Calculated properties

CdTm2S4 (#227) was studied in r²SCAN, where its average self-force constant of Tm equals 146 N/m, its average self-force constant of Cd equals 82 N/m and its average self-force constant of S equals 116 N/m.
Within HSE06 with spin–orbit coupling, holes in MgCaO2 (#62) is found to have a Seebeck coefficient at 300 K and a carrier concentration of 1e+18 cm⁻³ of 672 uV/K, a Seebeck coefficient at 300 K and a carrier concentration of 1e+19 cm⁻³ of 474 uV/K, a Seebeck coefficient at 300 K and a carrier concentration of 1e+20 cm⁻³ of 280 uV/K and a Seebeck coefficient at 300 K and a carrier concentration of 1e+21 cm⁻³ of 111 uV/K.